Computed values

compound	symmetry	system	functional	remark	total net spin on oxygen atoms [electrons]	total net spin on yttrium atoms [electrons]	total net spin on zirconium atoms [electrons]
monoclinic ZrO2	P21/c	Y on Zr's site, charge +1, spin 1, about C1 symmetry	PBEsol on HSE06 geometries	a lower, rearranged state exists	2.06	-0.01	-0.06